DFT results

AgCuGeHgTe4 (space group P1, triclinic) by PET-OMat-S (machine-learned potential) → transverse elastic wave velocity in the polycrystal 1.310 km/s, elastic-constant Debye temperature T_D 139.3 K
Cd2S2SnTe (space group P3m1, trigonal) by HSE06 (remark: doubtful: it includes the strain energy of another functional's geometry) → enthalpy of formation -0.42 eV per atom